Simulation summary

compound & symmetry & method & remark & calculated least direct gap [eV] \\
\hline
GdCeS$_{3}$ & Pnma, orthorhombic & hybrid DFT (HSE06) & - & 1.55 \\
Dy$_{6}$SeO$_{12}$ & R$\bar{3}$, rhombohedral & hybrid DFT (HSE06) & 4f levels left out & 3.91 \\